Computed values

crystal, symmetry, method, formation energy per atom [eV/atom]
MgCd2F6, No. 162, rMS-RPBEl, -2.39
strontium nickelate, No. 186, DFT-PBEsol, -1.76
Ta3Pt4, No. 139, MACE-MPA-0 (machine-learned potential), -0.67
NbAg3, P4/nmm, r2SCAN+SOC, 0.16